Computed values

Q: What does DFT (r2SCAN) give for stannite Cu₂MgSnSe₄?
A: The volume is 24.0 Å³ per atom.

Task: estimate the RPA@r2SCAN result for ZnMoO₄ [I4₁/a, no. 88].
Answer: formation energy -1.80 eV per atom
Experiment gives ZnMoO4 (P-1) a formation enthalpy of -1139.7 kJ/mol.

Task: estimate the DFT (r2SCAN) result for In4GaAs5 [Imm2] (-1% uniaxial strain along [100]).
Answer: volume 27.1 Å³ per atom

Q: What does DFT (PBEsol) give for Y2Ir2In [Immm] (-3% biaxial strain in the (100) plane)?
A: The lowest optical phonon at the zone centre (negative if imaginary) is 70.76 cm⁻¹.

Task: estimate the hybrid DFT (HSE06) result for TiVC [I4₁md, no. 109].
Answer: theoretical band gap 0.00 eV

Task: estimate the hybrid DFT (HSE06) result for cooperite (PtS) (remark: without LO-TO splitting).
Answer: highest zone-center phonon frequency 481 cm⁻¹

Q: What does optPBE-vdW give for CmNi₂ [Fd3̄m, no. 227] (remark: not the ground state)?
A: The theoretical band gap is 0.00 eV.

Task: estimate the DFT (PBEsol) result for Gd2La2ON3 [Pm] (remark: without LO-TO splitting).
Answer: highest zone-center phonon frequency 476 cm⁻¹